* Ba2HfMoO6 (space group Fm-3m, No. 225), neutral Ba monovacancy, calculated in a cell of 40 atoms: PBEsol+DMFT largest lasting moment of a d shell in the paramagnet 1.090 μB, largest instantaneous moment of a d shell 1.833 μB